We ran PET-MAD-S 1.6 (machine-learned potential) on ordered KIn0.5Ga0.5Te2 (space group I-4, #82) (I-4 site ordering, fraction of unlike pairs = 100%) and found that its volume is 38.4 Å³/atom.
When CdSnTeSe (space group P4/mmm, #123) (at a pressure of 3 GPa) is calculated with DFT-PBEsol, the volume is 25.5 Å³/atom.
When Ge5Te6 (space group R-3m, #166) is calculated with rev-vdW-DF2, the volume is 27.3 Å³/atom.
We ran PET-MAD-S 1.6 (machine-learned potential) on ordered Zn0.5Cd0.5P4 (space group P-1, #2) and found that its volume is 19.5 Å³/atom.